DFT results

We ran r2SCAN+rVV10 on an isolated Ir adatom at the B-type step (triangular microfacet) on Re(0001) and found that its shortest distance to an Re atom at the bottom of the step is 2.57 Å, its Bader partial charge at the base of the step is -0.68 e and its absolute value of the Hirshfeld magnetic moment at the step's foot is 0.00 Bohr magnetons.